ωB97M-V/SMD//B3LYP-D4 run on wet chemical oxidation of the Ga-Sb bond in GaSb (cluster model Ga(OH)2(H2O)-SbH2) by aqueous Br2, 3 further explicit waters, etchant at 1 mol/L, multistep oxidation (remark: this method missed its lab check; the change with temperature is unreliable; a lower path may exist; a deeper minimum may come first, from which it would be higher; rough, as its top isn't a saddle; the metal has fewer neighbors than in many solids, so may react far more easily than its film; the metal may hold too few waters; ωB97M-V's barriers on metals are below measured ones) finished: largest free energy barrier at 80 °C measured from the reactants or any preceding minimum = 28.2 kJ mol⁻¹
ωB97M-V//r2SCAN+rVV10 run on Y2O3 (bixbyite), (111) surface, no adsorbates, reaction Y* + 3 HCl(g) + PEt3(g) → Y vacancy holding 3 H + YCl3(PEt3)(g) at a top Y atom (originally bonded to 5 O), 1.94 nm² cell (remark: not checked against measurements) finished: energy of the overall reaction per atom removed = -1.63 eV
r²SCAN run on amorphous indium-zinc oxide (1:5 In:Zn), Zn atom (bonded to 4 O; 3.58 Å from the defect) at an O vacancy (charge +2; the missing O was bonded to 4 Zn; nearest metals Zn at 1.9 Å, Zn at 2.0 Å, Zn at 2.1 Å, Zn at 2.9 Å and Zn at 3.3 Å) (remark: not checked against measurements; a learned potential made the glass; without the cell's charged background, about 0.2 eV higher per unit of positive charge; with the core hole its sign may differ) finished: initial-state contribution to the Zn 1s binding energy shift from the average over Zn atoms in the defect-free film = 0.17 eV, change in the atom's initial-state Zn 1s binding energy on introducing the defect = -0.35 eV
r2SCAN on HSE06 geometries run on monoclinic ZrO2 (P2_1/c, no. 14), C incorporated on the O sublattice paired with Si incorporated on the Zr sublattice, charge +1, spin 1/2, on the O site with 4 Zr at a mean 2.21 Å, about C1 symmetry, nucleus: C with 1 O at 1.43 Å, 1 Si at 1.86 Å and 2 Zr at 2.38 to 2.79 Å, part of the defect and with the most spin (remark: this charge is never the stable one; in a test radical the isotropic part was over 25% off the all-electron value) finished: ¹³C Fermi contact term a = 167 MHz, dipolar part of the ¹³C hyperfine interaction, (A∥ − A_iso)/2 = 69.7 MHz
one-shot HSE06 on r2SCAN+rVV10 orbitals and geometries run on a free-standing (011) film of 8 cation layers cut from polar orthorhombic (Pca21) Hf0.5Zr0.5O2, polar axis c, Hf and Zr in alternate planes, with 1 NH3 taken up on each face per 37 Å² cell (remark: not checked against measurements; the bare film is only metastable; it may have no barrier to the lower form; sensitive to the arrangement of H; only metastable) finished: change in ionization potential relative to the bare film (from the bulk VBM, averaged over both surfaces) = 0.33 eV
HSE06 on r2SCAN geometries run on amorphous In-Ga-Zn oxide (In:Ga:Zn = 10:1:1), O atom (bonded to 3 In and 1 Zn; 2.98 Å from the defect) at interstitial H (charge +1; as a hydroxyl; nearest metals In at 2.6 Å, Ga at 2.7 Å, In at 2.7 Å, In at 3.3 Å and In at 3.4 Å) (remark: such values missed their lab check; a learned potential made the glass; includes a lasting rearrangement of the glass) finished: ¹⁷O quadrupolar coupling constant C_Q = -4.49 MHz
RPBE run on P solute at the Σ13(431)[-111] symmetric tilt grain boundary of fcc Cu, 1.02 solute atoms per nm² (remark: the same calculation in r2SCAN missed its lab check) finished: min. E_seg, E(most stable segregation site) − E(most stable site in bulk Cu) = -0.77 eV
HISS run on N_O centre near the interface of Al2O3-capped Al0.25Ga0.75N(0001), 1.0 Å into the amorphous Al2O3 from interface 1, the Ga face, (0001), of Al0.25Ga0.75N against Al2O3, at a site bonded to 2 Al + 1 Ga (remark: one site in one model; the glass itself may hold the carrier; the defect moves or rebonds away from this site; includes a wider rearrangement of the stack; not converged with the cell's size; the same calculation in HSE06 missed its lab check) finished: +5/+4 trap level above the Al0.25Ga0.75N valence band edge = 0.17 eV